Simulation summary

Sb_Sn in kesterite Cu2Se4SnZn (#82) was studied in HSE06, where its 0–0 transition energy for hole capture starting from charge state 0 equals 0.57 eV, its relaxation energy for hole capture in charge state 0 equals 0.22 eV, its mean phonon energy E_ph for capture of a hole by the 0 charge state equals 20 meV, its lower-bound Huang-Rhys factor for capture of a hole by the defect with charge 0 equals 11.1, its classical barrier ΔE_b for non-radiative hole capture in the 0 charge state equals 0.13 eV and its luminescence band maximum for radiative capture of a hole by the defect with charge 0 equals 0.35 eV.